Simulation summary

AgInGa5 (P4/mmm) was studied in r2SCAN, where its unit cell dimension a equals 4.083 Å, its unit cell dimension c equals 8.305 Å, its density equals 6.853 g/cm3, its mean NN distance equals 2.889 Å, its minimum first-shell distance around Ag equals 2.880 Å and its longest Ag bond length in the first coordination shell equals 2.887 Å.